DFT results

a-InGaZnO4 at a low density of 5.53 g/cm³, Ga atom (bonded to 4 O at 1.82 to 1.89 Å) (the lower in coupling of 2 such), defect-free, quenched sample 6 by r2SCAN with semicore states (remark: such values missed their lab check; a learned potential made the glass; the sign means little, as η is near 1) -> NQCC C_Q for Ga-71 14.7 MHz